First-principles data

r2SCAN run on Hg5MgSe2Te4 (Cm), under 2 GPa finished: cell volume per atom = 32 Å³/atom
r2SCAN run on KRb2Cu3As2 (R-3m) finished: orientationally averaged effective hole mass (harmonic average) = 1.093 m₀, Γ-point frequency of the computational cell's topmost phonon branch = 287.2 1/cm
PET-OMat-S (machine-learned potential) run on SnPb3SeTe3 (P4/mmm), +2% (001) biaxial strain finished: lowest Γ-point phonon frequency excluding acoustic modes (imaginary reported as negative) = -58.94 1/cm
PBEsol run on tantalum vanadium carbide (Ta2VC3) (P-3m1) (remark: without LO-TO splitting) finished: highest phonon wavenumber at q = 0 (without LO–TO splitting) = 679 1/cm
PBEsol run on Sc2S2Te (P-3m1) finished: ΘD (elastic) = 282.2 K
r2SCAN run on strontium nickel silicide (Sr2NiSi3) (Pmm2) finished: theoretical Eg = 0.0 eV
HSE06+D3(BJ) run on Ga7InSe6S2 (P3m1), under 1.5 GPa finished: theoretical Eg = 1.8 eV
r2SCAN run on gallium aluminum nitride (GaAl2N3) (Immm), -1.5% (010) biaxial strain finished: elastic strain energy = 6.037 meV/atom, half-trace of the in-plane stress tensor (compression negative) = -7.511 GPa
r2SCAN run on ilmenite SnZnO3, -3% (0001) biaxial strain finished: lowest Γ-point phonon frequency excluding acoustic modes (imaginary reported as negative) = 128.2 1/cm, mean high-frequency relative permittivity = 4.141, isotropically averaged refractive index n(λ → ∞) = 2.035, extraordinary minus ordinary refractive index = -0.030
r2SCAN run on InCuSTe (I212121) finished: G_VRH = 23.23 GPa, VRH Young's modulus = 61.61 GPa, isotropic Poisson ratio (VRH) = 0.326, polycrystalline longitudinal elastic wave velocity vl = 4.046 km s⁻¹, transverse elastic wave velocity in the polycrystal = 2.056 km s⁻¹
HSE06 run on delta1-MoN, [1-100]–[11-20] shear strain: +1.5% (remark: without LO-TO splitting) finished: highest phonon wavenumber at q = 0 (without LO–TO splitting) = 523 1/cm
PBEsol run on strontium gold silicide (Sr2AuSi) (Amm2) finished: enthalpy of formation = -0.6 eV atom⁻¹
OFR2 run on MgRuPtAl (F-43m) finished: cell volume per atom = 14 Å³/atom
LDA run on InSnSe3 (P-31m) finished: lowest Γ-point phonon frequency excluding acoustic modes (imaginary reported as negative) = 40.49 1/cm
PET-MAD-S 1.6 (machine-learned potential) run on zinc oxide (ZnO) (P63mc), -1% (11-20) biaxial strain finished: cell volume per atom = 12 Å³/atom
r2SCAN+SOC run on Ca-Cu-Al compound Ca2CuAl7 (P4mm) finished: D(E) averaged from about 0.2 eV below to about 0.2 eV above EF = 0.235 states/eV per atom
LDA run on Mg-Pt-Sn compound MgPt2Sn (I4/mmm) (remark: without LO-TO splitting) finished: highest phonon wavenumber at q = 0 (without LO–TO splitting) = 271 1/cm
r2SCAN run on Y-Ag-Al compound Y3AgAl5 (P-62m) finished: resistivity ρ at 300 K = 37 micro-ohm cm
PBEsol run on orthorhombic Cu2GeSe3 (Imm2), under biaxial strain of +1% in the (001) plane, other dimensions fixed (remark: without LO-TO splitting) finished: highest phonon wavenumber at q = 0 (without LO–TO splitting) = 255 1/cm
r2SCAN run on YLu3O8 (Cm) finished: mean bond length at the Y site for 7-fold coordination = 2.311 Å, mean bond length at the Lu site for 7-fold coordination = 2.282 Å
r2SCAN run on Ti-W compound Ti2W3 (R-3m), under biaxial strain of +3% in the (0001) plane, other dimensions fixed finished: D(E) averaged from about 0.2 eV below to about 0.2 eV above EF = 1.158 states/eV per atom, elastic strain energy = 41.78 meV/atom, half-trace of the in-plane stress tensor (compression negative) = 12.89 GPa
DD-r2SCANH run on GaAl5PAs5 (P3m1), -1.2% biaxial strain in the (0001) plane finished: theoretical Eg = 2.2 eV
HISS run on niobium vanadium nitride (NbV2N) (C2/m) finished: theoretical Eg = 0.0 eV
MACE-MPA-0 (machine-learned potential) run on AuCuAsO4 (I-4) (remark: without LO-TO splitting) finished: highest phonon wavenumber at q = 0 (without LO–TO splitting) = 688 1/cm
r2SCAN run on cadmium phosphide (CdP4) (P21/c), in the MgP4 lattice finished: mean distance to the closest neighbouring atom = 2.258 Å, Cd-site bond length averaged over the 6 nearest neighbours = 2.732 Å
PBEsol run on Ni-Sn compound Ni3Sn (P63/mmc), -1.6% (10-10) biaxial strain finished: D(E) averaged from about 0.2 eV below to about 0.2 eV above EF = 0.583 states/eV per atom, elastic strain energy = 6.873 meV/atom, half-trace of the in-plane stress tensor (compression negative) = -5.641 GPa
DSH run on Bi2Te2O7 (C2/m) finished: theoretical Eg = 4.4 eV
r2SCAN run on magnesium zinc telluride (MgZnTe2) (P-4m2), (3+3) SL finished: density = 4.605 g/cm3, mean distance to the closest neighbouring atom = 2.715 Å, a-axis lattice constant = 4.431 Å, lattice parameter c = 19.00 Å, mean bond length at the Zn site for 4-fold coordination = 2.668 Å, mean bond length at the Mg site for 4-fold coordination = 2.780 Å
PBEsol run on H4SnNI3 (R3) finished: lowest Γ-point phonon frequency excluding acoustic modes (imaginary reported as negative) = 37.50 1/cm, mean high-frequency relative permittivity = 6.379
MACE-MPA-0 (machine-learned potential) run on TaHf3CN3 (P4/mmm) finished: cell volume per atom = 12 Å³/atom
r2SCAN run on chalcopyrite SnZnN2, under 2.5 GPa (remark: without LO-TO splitting) finished: highest phonon wavenumber at q = 0 (without LO–TO splitting) = 673 1/cm
MACE-MPA-0 (machine-learned potential) run on Ge4C (R3m) (remark: without LO-TO splitting) finished: highest phonon wavenumber at q = 0 (without LO–TO splitting) = 506 1/cm